- ordered InGaS2.5Se0.5 (100) (C2, #5), 18.6 Å thick layer: r²SCAN (remark: doubtful: the cells may differ in a second way, such as a distortion that only some of them made, so their differences needn't come from the stated change) valence band maximum below the vacuum level 6.38 eV
- Ba2CdSb2 (Cmc21), (100) surface, 4.9 Å film: GGA-PBEsol valence band maximum below the vacuum level 2.79 eV
- RbK2OsO4 (I-4m2), (100) surface, 9.5 Å film: HSE valence band maximum below the vacuum level 4.35 eV
- Ag2PdF4 (010) (P21/c, #14), 13.1 Å thick layer: r²SCAN valence band maximum below the vacuum level 6.10 eV
- Cd2Zn3S2Se3 (Imm2), (100) surface, 6.0 Å film: HISS valence band maximum below the vacuum level 6.44 eV
- CdO (P63/m), (0001) surface, 3.7 Å film: r²SCAN valence band maximum below the vacuum level 6.21 eV
- AsP, sheet: DFT-LDA (remark: doubtful) valence band maximum below the vacuum level 6.30 eV
- ilmenite NiTiO3 (R-3), (11-20) surface, 5.0 Å film: r²SCAN (remark: not the ground state) valence band maximum below the vacuum level 6.32 eV
- BaCaBiBr (R-3m), (10-11) surface, 13.5 Å film: r2SCAN+rVV10 valence band maximum below the vacuum level 3.73 eV
- MgCdHgS3 (010) (Imm2, #44), 10.3 Å thick layer: HSE valence band maximum below the vacuum level 6.41 eV
- germanium disulphide (010) (Fdd2, #43), 9.4 Å thick layer: GGA-PBEsol valence band maximum below the vacuum level 6.25 eV
- monoclinic zirconium(IV) oxide (001) (P21/c, #14), 7.8 Å thick layer: r²SCAN valence band maximum below the vacuum level 7.45 eV
- Sr2ZnSb2 (Cmc21), (100) surface, 4.6 Å film: GGA-PBEsol valence band maximum below the vacuum level 2.90 eV
- Pb2PdCl6 (P21/c), (001) surface, 16.1 Å film: HSE valence band maximum below the vacuum level 7.19 eV
- MoSeTe (Imm2), sheet, 2 layers: r2SCAN+rVV10+SOC valence band maximum below the vacuum level 5.11 eV
- KZnSb (11-20) (P-6m2, #187), 11.2 Å thick layer: optB86b-vdW valence band maximum below the vacuum level 3.76 eV